NaPtPS4 (I4/mcm), at 1.5 GPa by PET-OMAD-S+D3(BJ) (machine-learned potential) => volume 19.9 Å³ per atom
Ga3SbTe2 (P-3m1) by SCAN => heat of formation -0.09 eV per atom
Mn2AuGe (P4/mmm) by PET-OMat-S (machine-learned potential) => volume 14.9 Å³ per atom
CrMoTa4Ti4 (P-1) by r²SCAN => length of lattice vector a 5.366 angstrom, lattice parameter b 5.370 angstrom, unit cell dimension c 6.331 angstrom, density 10.59 g/cm^3, mean nearest-neighbour (NN) spacing 2.654 angstrom, shortest Ti nearest-neighbour distance 2.649 angstrom
Al2AuPdTa2 (C2/m) by r2SCAN+rVV10 => near-Fermi-level density of states (DOS, window half-width ≈ 0.2 eV) 0.540 states/eV per atom
Nb2V (P-3m1) by AM05 => near-Fermi-level density of states (DOS, window half-width ≈ 0.2 eV) 1.631 states/eV per atom
CsCuNa2O2 (I4/mmm) by DFT-LDA => calculated electronic band gap 1.70 eV
RhTi2 (I4/mmm) by GGA-PBEsol => volume 14.8 Å³ per atom
MoNTi (P4/nmm), on the lattice of HfMoN by HSE (remark: without LO-TO splitting) => maximum zone-center phonon frequency (no LO-TO splitting) 529 1/cm
BaFeP2Rh (I-4m2) by MACE-MPA-0 (machine-learned potential) => volume 19.3 Å³ per atom
Ag5Sn (C2), -1% biaxial strain in the (100) plane by GGA-PBEsol (remark: without LO-TO splitting) => maximum zone-center phonon frequency (no LO-TO splitting) 171 1/cm
Ga7PSb6 (I-4m2) by r²SCAN => volume 27.5 Å³ per atom